Calculated properties

AcCl3La2O6W (#11)
functional: r²SCAN+rVV10
theoretical density: 6.94 g/cm^3
E_coh per atom: 6.51 eV atom⁻¹

Ag2BaGeS4 (#23)
functional: r²SCAN+rVV10
theoretical density: 4.93 g/cm^3
E_coh per atom: 4.05 eV atom⁻¹
experiment: Ag2BaGeS4 (tetragonal, I-42m): density = 4.898 g/cm³ (calculated from X-ray cell)

Nb4S4Ta (#8), no spin
functional: DFT (r2SCAN)
theoretical density: 7.30 g/cm^3
E_coh per atom: 6.03 eV atom⁻¹
D(EF): 0.491 per eV per atom

C3NTaTi3 (#221)
functional: DFT (r2SCAN)
theoretical density: 7.59 g/cm^3
energy relative to the most stable decomposition products: 0 meV/atom
E_coh per atom: 7.41 eV atom⁻¹
D(EF): 0.30 per eV per atom

B2O6Zn3 (#58)
functional: DFT (r2SCAN)
theoretical density: 5.00 g/cm^3
energy relative to the most stable decomposition products: 63 meV/atom
E_coh per atom: 5.12 eV atom⁻¹

Sr2CoWO6 (P21/c)
functional: r²SCAN+U
theoretical density: 6.83 g/cm^3
energy relative to the most stable decomposition products: -39 meV/atom

B2 ZnZr
functional: DFT (r2SCAN)
theoretical density: 7.09 g/cm^3
energy relative to the most stable decomposition products: -29 meV/atom
E_coh per atom: 3.90 eV atom⁻¹
D(EF): 0.16 per eV per atom

Sr2MgF6 (I4/mmm)
functional: r²SCAN+rVV10
theoretical density: 4.44 g/cm^3
energy relative to the most stable decomposition products: 56 meV/atom
E_coh per atom: 5.31 eV atom⁻¹